At the GGA-PBEsol level, Zr on Ta's site at the ⟨100⟩ edge dislocation in Ta (space group Im-3m) (Burgers vector ⟨100⟩, line along ⟨011⟩, glide plane (011), one defect per 9.3 Å of line) shows a nearest-neighbor distance of Zr at the dislocation core of 2.68 Å, a Löwdin Q(Zr), core site of 0.14 e, a lowest-energy site to core center distance of 1.5 Å and a Voronoi excess volume of its most favourable core site before segregation of 23.6 %.
At the RPBE//r²SCAN+rVV10 level, the removal of one surface atom as Ge(g) on N/Ge(100), coverage 9.4 N nm⁻², adsorbed on the clean p(2×2) buckled-dimer reconstruction (1.28 nm² surface cell) (remark: not checked against measurements; a rebuilt layer, which a real surface needn't reach; an upper bound) shows an energy cost of removal at the easiest site found, with any ligands abstracted from the surface of 4.91 eV.
At the ωB97M-V/C-PCM//B3LYP-D4 level, F⁻-induced cleavage of the Si-C bond of SiF3-CF3 in water (cluster model of an as-deposited or plasma-treated low-k film) (associative pathway, 3 additional explicit waters, etchant concentration 1 mol/L) (remark: this method missed its lab check; the change with temperature is unreliable) shows a log10(k_Eyring/s⁻¹) per bond at 80 °C with 1 mol/L etchant of -4.0.
At the LC-ωPBE-D3(BJ)/SMD//B3LYP-D4 level, the aqueous cleavage of the Si-H bond of SiH(GeH3)(OH)-H (a cluster model of SiGe) by OH⁻ (3 further explicit waters, etchant at 1 mol/L, associative path) (remark: this method missed its lab check) shows a ΔG of the reactant complex vs. separated reactants (25 °C) of -9.8 kJ/mol, a G_rel of the 1st TS (forming Si–O bond, 25 °C, zero at separated reactants) of 49.3 kJ/mol, a ΔG(INT1, adduct) at 25 °C relative to separated reactants of 17.2 kJ/mol, a Gibbs free energy change ΔG on going from the separated reactants to the second TS (Si–H scission) at 25 °C of 49.3 kJ/mol, a relative free energy of the bond-cleaved second intermediate bearing a new group on its center (25 °C, sum of isolated reactants set to zero) of 21.8 kJ/mol and a Gibbs free energy of TS3 (H transfer) relative to the separated reactants at 25 °C of 29.4 kJ/mol.
According to HSE, Ru-for-B substitution in a suspended h-BN monolayer (remark: such values missed their lab check) has a transition level ε(+/0) measured from the VBM of 0.47 eV, a defect level ε(+1/0) with respect to the vacuum level of -6.10 eV, an acceptor ionization energy (0/-) of 3.99 eV and a defect level ε(0/-1) with respect to the vacuum level of -2.58 eV.
According to r²SCAN+rVV10 on r²SCAN geometries, the recoil ejection of WF from the surface of initially adsorbate-free W(110) slab with F added at an areal density of 3.5 nm⁻² (kick along the outward normal to the group WF as a whole with ligands that it shared with its neighbours, which has 10 W-W and 1 F-W bonds to the surface and whose W lies 1.57 Å below the highest atom, 0.85 nm² cell at 0 K) (remark: the same calculation in r2SCAN missed its lab check on differences between elements' cohesive energies) has an unrelaxed binding energy of WF (cost of removal as a neutral unit, all atoms fixed) of 11.04 eV.
At the ωB97X-D3(BJ) level, the pre-reactive complex of the gas-phase protonolysis reaction SnCl2 + (CH3)2NNH2 -> Sn(CH3N(CH3)NH)Cl + HCl (singlet state) shows an interatomic distance R(Sn-Cl) for the bond cleaved during the reaction of 2.41 Å, a MBO of the Sn–Cl bond that breaks in the reaction of 0.84, an interatomic distance R(H-N) for the bond cleaved during the reaction of 1.02 Å, a MBO of the H–N bond that breaks in the reaction of 0.97, a tin–nitrogen distance for the bond that the reaction forms of 2.35 Å and a MBO(Sn–N) for the bond formed during the reaction of 0.43.
According to rev-vdW-DF2, an ordered monolayer of the carboxylic acid C8H8O2 (R-COOH → RCOO* + H*, R = benzyl, H* on a surface anion) on HfO2(-111) (monoclinic, clean surface) (4.58 × 10¹⁴ molecules/cm², 2 per cell) (remark: this kind of calculation missed its lab check; such changes were mostly too negative) has a Φ_coated − Φ_uncoated (step in E_vac at zero band bending) of -0.93 eV.
According to BEEF-vdW on rescaled rev-vdW-DF2 geometries, substitutional S at the Zr site 4.6 Å below the Si-terminated ZrSi2(021) surface (in the c < a < b setting, S leaves the lattice site during relaxation) (remark: the same calculation in rev-vdW-DF2 missed its lab check on pure metals) has a substitution energy ΔE_sub (S reservoir: H2S gas minus H2, Zr reservoir: solid Zr) of 4.18 eV.
According to rev-vdW-DF2, atomic I adsorbed on Ru(0001) precovered with 2.9 tmm per nm² (1.02 nm² cell, tmm: trimethylenemethane) has a minimum adsorbate–surface I–Ru distance of 2.78 Å.
At the DFT-LDA level, Y-doped wurtzite AlN (16.7% of cations replaced), dopants in full columns along [0001] (stress-free Al40Y8N48 supercell, coherent polarization reversal via the layered hexagonal structure) (remark: the same calculation in r2SCAN+rVV10 missed its lab check; real films switch at far lower fields) shows a forward intrinsic coercive field (maximum-slope estimate from the switching path) of 28.9 MV/cm and an intrinsic coercive field for backward switching, from the steepest slope of the energy path of 28.9 MV/cm.
At the level of a collision-limit estimate on PBE0-D3(BJ), the gas-phase reaction HfF(OMe)3 → HfF(OMe)2 + OMe (remark: not checked against measurements) shows a log10 of the upper-bound first-order rate constant (s⁻¹) in the high-pressure limit at 200 °C of -32.2, a log10 of the upper-bound first-order rate constant (s⁻¹) in the high-pressure limit at 300 °C of -23.1 and a log10 of the upper-bound first-order rate constant (s⁻¹) in the high-pressure limit at 400 °C of -16.7.
According to LAK on r²SCAN geometries, amorphous InGaO_x (In/Ga = 1/1) (free of defects) (remark: such values missed their lab check; a learned potential made the glass) has an average magnitude of the ⁷¹Ga quadrupole coupling constant C_Q, maximum of 8 quenched samples of 17.7 MHz and a 1σ scatter of the mean quadrupole coupling constant magnitude C_Q of ⁷¹Ga over 8 quenched samples of 0.9 MHz.
According to HSE06 on r²SCAN geometries, an In atom (neighbours O at 2.12, 2.16, 2.18 and 2.31 Å; nearest metal Ga at 3.01 Å; 2.99 Å from the defect) with the most spin in its sphere at an O vacancy holding one H (charge 0; as H on metal; the missing O was bonded to 3 In; nearest metals In at 2.3 Å, In at 2.3 Å, In at 3.0 Å, Zn at 3.2 Å and Ga at 3.2 Å) in low-density amorphous structure of InGaZnO4 at 4.75 grams per cubic centimetre (remark: a learned potential made the glass; this form is never the stable one in HSE06) has a s-like net spin within the atom's PAW radius of 0.201 electrons, a p contribution to the atom's net spin in its projector augmented-wave (PAW) sphere of 0.076 electrons and a d-projected spin population within the atomic PAW sphere of 0.005 electrons.
At the r²SCAN+rVV10 level, (Mg, Ti) co-doped layered hexagonal AlN with 8.33% Mg and 8.33% Ti on the cation sites, layers held flat (film constrained in plane to the (0001) net of the wurtzite phase, equibiaxial strain -1%, alloy modeled by one Al40Mg4Ti4N48 SQS) (remark: not checked against measurements) shows a relative energy (wurtzite film = 0) of 395.0 meV per formula unit.
At the r²SCAN level, a Zn atom (bonded to 4 O; 3.19 Å from the defect) at interstitial H (charge -1; as H on metal; nearest metals In at 1.8 Å, In at 1.9 Å, Ga at 2.9 Å, Ga at 3.0 Å and Ga at 3.1 Å) in amorphous oxide with a metal composition of In:Ga:Zn = 3:2:1 (remark: not checked against measurements; a learned potential made the glass; usually not the lowest form at this charge; includes a lasting rearrangement of the glass; without the cell's charged background, about 0.2 eV higher per unit of positive charge; with the core hole its sign may differ) shows an initial-state Zn 1s binding energy relative to the average for zinc in the defect-free film of -0.03 eV and a ΔEB(Zn 1s, initial state) with respect to the same site in the defect-free cell of -0.13 eV.